First-principles data

crystal; symmetry; case; method; remark; mean change in bond length after relaxation, relative to the as-cut structure [%]; max. NW cross-sectional width (nucleus to nucleus) [Å]
TiN; No. 225; unsupported nanowire of diameter 1.58 nm with its axis along [110], made, Ti31N31 per period, 62 atoms in total; DFT-r2SCAN; magnetic here, unlike the bulk, perhaps spuriously; -1.0; 15.2